DFT results

[TASK] AlVO4 [P2/c]: electron effective mass m* = 2.39 m_0
[DFT-LDA] TiPt2S6 (titanium platinum sulfide) [#12] (remark: doubtful): electron effective mass m* = 0.42 m_0
[GGA-PBEsol] Cs4TlCl5 [I4] (remark: doubtful): electron effective mass m* = 0.85 m_0
[GGA-PBEsol] MgAg2SiS4 [#111] (remark: doubtful): electron effective mass m* = 0.23 m_0
[GGA-PBEsol] KAg3ZrSe4 (potassium silver zirconium selenide) [#215]: electron effective mass m* = 0.26 m_0
[TASK] MgAs2 (magnesium arsenide) [#98] (remark: doubtful): electron effective mass m* = 0.20 m_0
[GGA-PBEsol] ordered Cs0.5Rb0.5SbS0.5Te1.5 [#1]: electron effective mass m* = 0.53 m_0
[r²SCAN] HfPtSSe3 [#6] (remark: doubtful): electron effective mass m* = 0.33 m_0
[LDA+U] GdOH [#129]: electron effective mass m* = 0.38 m_0
[GGA-PBEsol] ordered Mg0.25Cd0.25Zn0.5Se [#156]: electron effective mass m* = 0.10 m_0
[GGA-PBEsol] MgZn5CdS7 [Cm]: electron effective mass m* = 0.18 m_0
[r2SCAN+D3(BJ)] Hf2ZrSe4S2 [#8]: electron effective mass m* = 0.57 m_0